DFT results

HSE06@PBE predicts that In3Ga2AlN6 [Cm] has a calculated largest spacing between adjacent energy levels near the Fermi level of 1.742 eV and a calculated E_gap (HOMO-LUMO) of 1.742 eV.
WC gives ordered Sn0.25Ge0.5Si0.25O2 [Cmm2] a calculated largest spacing between adjacent energy levels near the Fermi level of 1.113 eV and a calculated E_gap (HOMO-LUMO) of 1.113 eV.